DFT results

monoclinic HfO2, oxygen–zirconium complex (O_i–Zr_Hf), charge +1, spin 1/2, about C1 symmetry, nucleus: O with 1 O at 1.37 Å, 2 Hf at 2.17 to 2.34 Å and 1 Zr at 2.29 Å, 1.37 Å from the atom with the most spin; PBEsol on HSE06 geometries (remark: this charge is never the stable one); isotropic ¹⁷O HFCC -9.11 MHz; A_dip(¹⁷O) (A∥ = A_iso + 2A_dip) -27.2 MHz; ¹⁷O NQCC -14.4 MHz; atomic spin population (Voronoi partitioning) 0.146 electrons
corundum (Al2O3), zinc–zinc complex (Zn_Al–Zn_Al), charge +1, spin 3/2, about C1 symmetry, nucleus: O with 3 Al at 1.85 to 1.97 Å and 1 Zn at 2.07 Å, 2.69 Å from the atom with the most spin; PBEsol on HSE06 geometries (remark: the ground state is unsure); isotropic ¹⁷O HFCC -5.25 MHz; A_dip(¹⁷O) (A∥ = A_iso + 2A_dip) -9.25 MHz; ¹⁷O NQCC -3.08 MHz; atomic spin population (Voronoi partitioning) 0.180 electrons
HfZrO4 (Pc, No. 7), carbon–carbon complex (C_O–C_O), polar orthorhombic phase, Hf and Zr in alternate (001) planes, charge +1, spin 1/2, on the O site with 2 Hf and 2 Zr at a mean 2.19 Å and the O site with 2 Hf and 2 Zr at a mean 2.19 Å, about C1 symmetry, nucleus: O with 2 Hf at 2.05 to 2.12 Å and 1 Zr at 2.06 Å, 2.71 Å from the atom with the most spin; HSE06 (remark: this charge is never the stable one); isotropic ¹⁷O HFCC -8.42 MHz; A_dip(¹⁷O) (A∥ = A_iso + 2A_dip) -4.02 MHz; ¹⁷O NQCC 1.34 MHz; quadrupole asymmetry parameter 0.66; atomic spin population (Voronoi partitioning) 0.029 electrons; site-projected net spin of s character (PAW sphere) 0.001 electrons
β-Ga2O3 (C2/m), C on O's site next to Si on Ga's site, charge 0, spin 1/2, on the Ga site with 4 O at a mean 1.84 Å and the O site with 3 Ga at a mean 1.87 Å, about C1 symmetry, nucleus: O with 1 Si at 1.67 Å and 2 Ga at 2.01 to 2.06 Å, 2.8 Å from the atom with the most spin; r2SCAN on HSE06 geometries (remark: in a test radical the isotropic part was over 25% off the all-electron value); isotropic ¹⁷O HFCC -10.0 MHz; A_dip(¹⁷O) (A∥ = A_iso + 2A_dip) -4.21 MHz
monoclinic ZrO2, tungsten at the zirconium position, charge +1, spin 1/2, about C1 symmetry, nucleus: O with 1 W at 2.02 Å and 2 Zr at 2.10 Å, 2.02 Å from the atom with the most spin; DD-PBE0 on HSE06 geometries; isotropic ¹⁷O HFCC 1.23 MHz; A_dip(¹⁷O) (A∥ = A_iso + 2A_dip) -3.36 MHz; ¹⁷O NQCC -2.49 MHz; atomic spin population (Voronoi partitioning) 0.023 electrons
quartz (SiO2) (P3_221, No. 154), magnesium–gallium complex (Mg_Si–Ga_Si), charge 0, spin 1/2, about C1 symmetry, nucleus: O with 1 O at 1.33 Å and 1 Mg at 2.13 Å, part of the defect and with the most spin; PBEsol on HSE06 geometries; isotropic ¹⁷O HFCC -22.0 MHz; A_dip(¹⁷O) (A∥ = A_iso + 2A_dip) -102 MHz; ¹⁷O NQCC 16.6 MHz; atomic spin population (Voronoi partitioning) 0.603 electrons
MgO (Fm-3m), N on O's site next to a vacancy of O, charge +2, spin 1/2, about C2 symmetry, nucleus: O with 6 Mg at 2.07 to 2.17 Å, 2.9 Å from the atom with the most spin, mean of 2 alike; PBEsol on HSE06 geometries; isotropic ¹⁷O HFCC -1.62 MHz; A_dip(¹⁷O) (A∥ = A_iso + 2A_dip) -5.01 MHz; ¹⁷O NQCC -0.62 MHz; atomic spin population (Voronoi partitioning) 0.029 electrons